Calculations on an orthorhombic YGe(001) contact on orthorhombic SrCO3(100) with r²SCAN+rVV10 with HSE06 band edges (remark: this method failed a lab check: a barrier's change between two metals on one substrate) yield an E_c − E_F at the interface of 1.22 eV and an E_F − E_v at the interface of 5.18 eV.